Computed values

* SiGeC4N8 [P-43m]: WC (remark: doubtful: the cell and its end members may not have kept one structure) energy of mixing from SiC2N4 and GeC2N4 in the Pn-3m structure -0.176 meV/atom